1. Cu$_{2}$Ni$_{5}$Nb (I4/mmm): r2SCAN meta-GGA spin polarisation of the current, negative for the minority spin 2 %, lowest plasma frequency of any direction 3.15 eV, highest plasma frequency of any direction 3.49 eV, resistivity times mean free path 13.2 10⁻¹⁶ Ω m², resistivity times mean free path, along the best axis 11.9 10⁻¹⁶ Ω m², resistivity times mean free path, along the worst axis 14.1 10⁻¹⁶ Ω m²
2. Pd$_{4}$Ge (P-42$_{1}$c): r2SCAN meta-GGA spin polarisation of the current, negative for the minority spin 0.00 %, lowest plasma frequency of any direction 2.62 eV, highest plasma frequency of any direction 3.90 eV, resistivity times mean free path 17.4 10⁻¹⁶ Ω m², resistivity times mean free path, along the best axis 14.2 10⁻¹⁶ Ω m², resistivity times mean free path, along the worst axis 31.5 10⁻¹⁶ Ω m²
3. Ga$_{3}$Nb$_{2}$ (Fdd2): r2SCAN meta-GGA spin polarisation of the current, negative for the minority spin 0.00 %, lowest plasma frequency of any direction 3.43 eV, highest plasma frequency of any direction 3.72 eV, resistivity times mean free path 16.5 10⁻¹⁶ Ω m², resistivity times mean free path, along the best axis 15.2 10⁻¹⁶ Ω m², resistivity times mean free path, along the worst axis 17.6 10⁻¹⁶ Ω m²
4. WGe2 (I4/mmm): r2SCAN meta-GGA spin polarisation of the current, negative for the minority spin 0.00 %, lowest plasma frequency of any direction 2.64 eV, highest plasma frequency of any direction 3.39 eV, resistivity times mean free path 35.9 10⁻¹⁶ Ω m², resistivity times mean free path, along the best axis 28.4 10⁻¹⁶ Ω m², resistivity times mean free path, along the worst axis 41.3 10⁻¹⁶ Ω m²
5. Bi$_{2}$O$_{5}$B (Cmc2$_{1}$): r2SCAN meta-GGA spin polarisation of the current, negative for the minority spin 0.00 %, lowest plasma frequency of any direction 1.23 eV, highest plasma frequency of any direction 2.98 eV, resistivity times mean free path 30.9 10⁻¹⁶ Ω m², resistivity times mean free path, along the best axis 15.6 10⁻¹⁶ Ω m², resistivity times mean free path, along the worst axis 94.3 10⁻¹⁶ Ω m²
6. RuTa$_{4}$ (I4/m): r2SCAN meta-GGA spin polarisation of the current, negative for the minority spin 0.00 %, lowest plasma frequency of any direction 4.68 eV, highest plasma frequency of any direction 5.94 eV, resistivity times mean free path 11.2 10⁻¹⁶ Ω m², resistivity times mean free path, along the best axis 8.1 10⁻¹⁶ Ω m², resistivity times mean free path, along the worst axis 13.9 10⁻¹⁶ Ω m²
7. CuAl2-type Mo$_{2}$B: r2SCAN meta-GGA spin polarisation of the current, negative for the minority spin 0.00 %, lowest plasma frequency of any direction 5.54 eV, highest plasma frequency of any direction 6.21 eV, resistivity times mean free path 7.9 10⁻¹⁶ Ω m², resistivity times mean free path, along the best axis 6.6 10⁻¹⁶ Ω m², resistivity times mean free path, along the worst axis 8.7 10⁻¹⁶ Ω m²
8. Ba$_{2}$Si$_{3}$ (Cmcm): r2SCAN meta-GGA spin polarisation of the current, negative for the minority spin 0.00 %, lowest plasma frequency of any direction 1.14 eV, highest plasma frequency of any direction 4.56 eV, resistivity times mean free path 28.5 10⁻¹⁶ Ω m², resistivity times mean free path, along the best axis 13.0 10⁻¹⁶ Ω m², resistivity times mean free path, along the worst axis 154.7 10⁻¹⁶ Ω m²